MgSiO₃ perovskite, iron on the magnesium site, site fraction 1/8 | PBEsol+SOC | net magnetic moment of the simulation cell (spin only) 3.998 μB | highest spin moment of any atom 3.514 μB | largest absolute orbital contribution to an atom's magnetic moment 0.104 μB
sodalite-type Ca₄Al₆O₁₃, copper on the calcium site, site fraction 1/8 | r²SCAN | net magnetic moment of the simulation cell (spin only) 1 μB | highest spin moment of any atom 0.694 μB
cinnabar-type HgSe [P3221], Bi substituting for Se, 1 in 12 | r²SCAN | net magnetic moment of the simulation cell (spin only) 0.999 μB | highest spin moment of any atom 0.409 μB
Cs₂TeOF₄ [#63], bismuth on the tellurium site, site fraction 1/4 | rev-vdW-DF2 | net magnetic moment of the simulation cell (spin only) 1 μB | highest spin moment of any atom 0.720 μB
Cu2HgSnTe4 [I-42m], Co substituting for Sn, 1 in 4 | r²SCAN (remark: doubtful: the moment doesn't fit the electron count, so bands are partly filled on this k-mesh) | net magnetic moment of the simulation cell (spin only) 1.859 μB | highest spin moment of any atom 2.119 μB
wurtzite ZnS, chromium on the zinc site, site fraction 1/18 | r²SCAN+rVV10 | net magnetic moment of the simulation cell (spin only) 4 μB | highest spin moment of any atom 3.467 μB
open-framework Si (Si24), tungsten at a substitutional site (site 2 of 3), site fraction 1/36 | BEEF-vdW | net magnetic moment of the simulation cell (spin only) 1.996 μB | highest spin moment of any atom 1.279 μB
YCuS₂ [#19], antimony on the sulfur site (site 1 of 2), site fraction 1/16 | HSE (remark: doubtful) | net magnetic moment of the simulation cell (spin only) 0.000 μB | highest spin moment of any atom 0.000 μB
ordered Sc₀.₁₂₅In₀.₁₂₅Al₀.₇₅N [#156], neutral aluminum vacancy defect (site 3 of 6), simulation box of 48 atoms | PBEsol+SOC | net magnetic moment of the simulation cell (spin only) 2.999 μB | highest spin moment of any atom 0.464 μB | largest absolute orbital contribution to an atom's magnetic moment 0.003 μB
Ga₅Al₂PAs₆ [#119], neutral native phosphorus interstitial, simulation box of 28 atoms | HSE (remark: doubtful) | net magnetic moment of the simulation cell (spin only) 0.000 μB | highest spin moment of any atom 0.000 μB
ordered Cd₀.₇₅Zn₀.₂₅O [#31], gold on the zinc site, site fraction 1/4 | HLE17 | net magnetic moment of the simulation cell (spin only) 0.997 μB | highest spin moment of any atom 0.305 μB
CsAuI₄O₁₂ [#5], nitrogen on the oxygen site (site 3 of 6), x_N = 8.33% | r²SCAN+D3(BJ) (remark: doubtful: it relaxed to a cell whose proportions differ from the given one's by over 8%) | net magnetic moment of the simulation cell (spin only) 1 μB | highest spin moment of any atom 0.717 μB
InSbCl₆ [#149], neutral native chlorine interstitial, simulation box of 24 atoms | mBEEF | net magnetic moment of the simulation cell (spin only) 1 μB | highest spin moment of any atom 0.433 μB
ordered Hf₀.₅Zr₀.₅S₀.₇₅Se₁.₂₅ [#1], neutral sulfur vacancy defect (site 3 of 3), simulation box of 24 atoms | DFT-LDA (remark: doubtful: the moment doesn't fit the electron count, so bands are partly filled on this k-mesh) | net magnetic moment of the simulation cell (spin only) 0.651 μB | highest spin moment of any atom 0.201 μB
ZrS3 [P21/m], Rh substituting for Zr, 1 in 8 | rVV10 | net magnetic moment of the simulation cell (spin only) 1 μB | highest spin moment of any atom 0.177 μB
RbKAuP [Amm2], Si substituting for P (4-fold site), 1 in 8 | GGA-PBEsol | net magnetic moment of the simulation cell (spin only) 1 μB | highest spin moment of any atom 0.159 μB
ZrO2 [Pca21], In substituting for Zr, 1 in 8 | GGA-PBEsol | net magnetic moment of the simulation cell (spin only) 0.999 μB | highest spin moment of any atom 0.135 μB
Hf₄SnS₃Se₇ [#156], indium on the hafnium site (site 2 of 4), site fraction 1/12 | DFT-LDA (remark: doubtful) | net magnetic moment of the simulation cell (spin only) 0.177 μB | highest spin moment of any atom 0.040 μB
VTaO₄ [#13], neutral native oxygen interstitial, simulation box of 24 atoms | r²SCAN+D3(BJ) | net magnetic moment of the simulation cell (spin only) 6 μB | highest spin moment of any atom 1.529 μB
K₂NaRhH₆ [#164], barium on the potassium site, site fraction 1/12 | GGA-PBEsol (remark: doubtful) | net magnetic moment of the simulation cell (spin only) 0.331 μB | highest spin moment of any atom 0.022 μB
BaTa₂O₆ [#12], tungsten on the tantalum site, site fraction 1/12 | SOGGA | net magnetic moment of the simulation cell (spin only) 1 μB | highest spin moment of any atom 0.680 μB
CrRu₂Zn [#123], magnesium on the zinc site, x_Mg = 12.5% | AM05 (remark: doubtful) | net magnetic moment of the simulation cell (spin only) 0.035 μB
LiTiNO [#59], neutral oxygen vacancy defect, simulation box of 32 atoms | MS-PBEl (remark: doubtful: the moment doesn't fit the electron count, so bands are partly filled on this k-mesh) | net magnetic moment of the simulation cell (spin only) 0.756 μB | highest spin moment of any atom 0.084 μB
tetragonal AgInSe₂, iridium on the silver site, site fraction 1/8 | SCAN+rVV10 (remark: doubtful: the moment doesn't fit the electron count, so bands are partly filled on this k-mesh) | net magnetic moment of the simulation cell (spin only) 1.109 μB | highest spin moment of any atom 0.643 μB
FrKCl₂ [#166], barium on the potassium site, site fraction 1/7 | AM05 (remark: doubtful: the moment doesn't fit the electron count, so bands are partly filled on this k-mesh) | net magnetic moment of the simulation cell (spin only) 0.749 μB | highest spin moment of any atom 0.041 μB
Sc₄GaAl₂N₇ [#8], neutral scandium vacancy defect (site 1 of 4), simulation box of 28 atoms | r²SCAN (remark: doubtful: the moment doesn't fit the electron count, so bands are partly filled on this k-mesh) | net magnetic moment of the simulation cell (spin only) 2.381 μB | highest spin moment of any atom 0.403 μB
Ag₃PS₄ [#31], selenium on the silver site (site 1 of 2), site fraction 1/12 | GGA-PBEsol | net magnetic moment of the simulation cell (spin only) 1 μB | highest spin moment of any atom 0.226 μB
Cs2NaFeBr6 [I4/mmm], Ba substituting for Cs, 1 in 6 | r²SCAN50 (remark: not the ground state) | net magnetic moment of the simulation cell (spin only) 14 μB | highest spin moment of any atom 4.273 μB
Ba₈Sb₄OH₂ [#139], neutral barium vacancy defect (next to 4 H), simulation box of 30 atoms | TASK (remark: doubtful: the moment doesn't fit the electron count, so bands are partly filled on this k-mesh) | net magnetic moment of the simulation cell (spin only) 1.235 μB | highest spin moment of any atom 0.098 μB
Hf2TiV2Se10 [P-3m1], neutral Ti-on-Hf antisite, 45-atom cell | HISS | net magnetic moment of the simulation cell (spin only) 8.521 μB | highest spin moment of any atom 1.923 μB
Bi₃SbO₇ [#2], cadmium on the bismuth site (6-fold site), site fraction 1/12 | DFT-LDA | net magnetic moment of the simulation cell (spin only) 1 μB | highest spin moment of any atom 0.163 μB
ordered BaSe₀.₂₅Te₀.₇₅ [#65], phosphorus on the selenium site, site fraction 1/4 | optB86b-vdW | net magnetic moment of the simulation cell (spin only) 0.999 μB | highest spin moment of any atom 0.268 μB